Formula  Symmetry  Case  Theory  Result
Sc4Ir7Ge6  Im-3m, cubic  point defect W_{Sc}, sublattice concentration 1/8  DFT-PBEsol  density of states within about 0.4 eV of the Fermi level 0.446 states/eV per atom
Ti3NiS6  P-31c, trigonal  -  r2SCAN+SOC  density of states within about 0.4 eV of the Fermi level 0.445 states/eV per atom
Ir8Rh2Co  C2/m, monoclinic  -  BLYP  density of states within about 0.4 eV of the Fermi level 1.136 states/eV per atom; spin polarisation near the Fermi level 0.66 %; largest spin moment on one atom 0.950 μB
Ti4V2C3N3  P4mm, tetragonal  -  DFT-r2SCAN  density of states within about 0.4 eV of the Fermi level 0.412 states/eV per atom